Calculated properties

- Cs2Zn2Si8O19 (space group C2): r2SCAN shifted to the HSE06 gap refractive index at 589 nm (at 37° from a) 1.59, refractive index at 589 nm (along b) 1.59, refractive index at 589 nm (at 20° from c) 1.60
- rubidium rhodizonate (space group C2/m, #12): r2SCAN shifted to the HSE06 gap refractive index at 589 nm (along b) 3.56, refractive index at 589 nm (at 24° from c) 1.59, refractive index at 589 nm (at 32° from a) 2.12
- Na₂HfGe₂O₇ (space group P1̄, #2): r2SCAN shifted to the HSE06 gap refractive index at 589 nm (at 16° from b) 1.72, refractive index at 589 nm (at 28° from c) 1.74, refractive index at 589 nm (at 29° from a) 1.76
- Mg₂ScPaN₄ (space group P2/m, #10): r2SCAN shifted to the HSE06 gap refractive index at 589 nm (nearly perpendicular to the bc plane) 2.51, refractive index at 589 nm (along b) 2.71, refractive index at 589 nm (at 9° from c) 2.72
- UPuCl₆ (space group R3̄, #148): r2SCAN+U shifted to the HSE06 gap refractive index at 589 nm (across c) 1.57, refractive index at 589 nm (along c) 1.47
- YAgSe₂ (space group P4̄2₁m, #113): r2SCAN shifted to the HSE06 gap refractive index at 589 nm (across c) 3.06, refractive index at 589 nm (along c) 3.00
- CoPt₃O₆ (space group Cmmm, #65): r2SCAN+U shifted to the HSE06 gap refractive index at 589 nm (along a) 3.10, refractive index at 589 nm (along b) 3.18, refractive index at 589 nm (along c) 2.70
- RbEuMo₂O₈ (space group P4/nnc, #126): r2SCAN shifted to the HSE06 gap refractive index at 589 nm (across c) 1.95, refractive index at 589 nm (along c) 1.98
- BiAlTeO₆ (space group P3̄1c, #163): r2SCAN shifted to the HSE06 gap+SOC refractive index at 589 nm (across c) 2.16, refractive index at 589 nm (along c) 2.20
- YBi2O4I (space group P4/mmm): r2SCAN shifted to the HSE06 gap refractive index at 589 nm (across c) 2.59, refractive index at 589 nm (along c) 2.48
- C22H20CoN6O10 (space group P-1): r2SCAN+rVV10 shifted to the HSE06 gap refractive index at 589 nm (at 49° from a) 1.47, refractive index at 589 nm (at 42° from b) 1.85, refractive index at 589 nm (at 38° from c) 2.01
- BaZrWO₆ (space group P3̄1c, #163): r2SCAN shifted to the HSE06 gap refractive index at 589 nm (across c) 2.04, refractive index at 589 nm (along c) 1.97